{"formula": "N_O defect in amorphous InGaZnO4 with a low mass density of 4.75 g cm⁻³", "case": "O site originally coordinated by three Zn at 1.95, 2.00 and 2.05 Å and one In at 2.06 Å", "xc": "r2SCAN meta-GGA", "remark": "a learned potential made the glass; not checked against measurements, and a related check on crystals missed; one site in one model", "O vacancy filling energy relative to ½N2 (q = 0 empty, q = -1 filled, EF at the CBM, negative if exothermic) [eV]": 1.03, "O vacancy filling energy relative to ½N2 (q = +2 empty, q = -1 filled, EF at the CBM, negative if exothermic) [eV]": 1.06}